Computed values

crystal; system; functional; remark; net Pt GPC at 400 °C [atoms/nm²]
thermal atomic layer deposition of Pt on Pt(111) from PtF6 and NH3, with PtF6 dosed first; doses: 10 Pa for 2 s then 100 Pa for 10 s, with 5 s purges; a mean-field microkinetic model on r2SCAN+rVV10//rev-vdW-DF2 (worse than guessing on published processes); "this model missed its lab check; saturation is unsure, as dense layers rebuild the surface; etching; that may be false, as this functional puts deposition too far uphill"; -0.29